{"formula": "lithium chromate(V) (Li3CrO4)", "sg": "Pmn21", "xc": "r²SCAN+U", "B0 [GPa]": 70}
{"formula": "Cu3AsTe4", "sg": "I-42m", "xc": "r²SCAN+rVV10", "B0 [GPa]": 60}
{"formula": "mercury telluride (HgTe)", "sg": "F-43m", "xc": "PBEsol", "B0 [GPa]": 42, "observed": "bulk modulus = 47.5 GPa (zincblende, low-temperature limit)"}
{"formula": "ordered Zr0.75Ti0.25N", "sg": "Cmmm", "xc": "r2SCAN", "B0 [GPa]": 265}